With r²SCAN+rVV10, we obtain for PtSi2P4 (space group P-3m1) a net moment of 0.00 μB per atom. Calculations on Mg2MnWN4 (space group P-1, #2) with r²SCAN (remark: the magnetic order is undecided) yield a net moment of 0.25 μB per atom. With HSE, we obtain for VO2 (space group Cmcm, #63) a net moment of 0.00 μB per atom. Calculations on ZnGaN2 (space group Pna2_1, #33) with r²SCAN (remark: the magnetic order is undecided) yield a net moment of 0.11 μB per atom.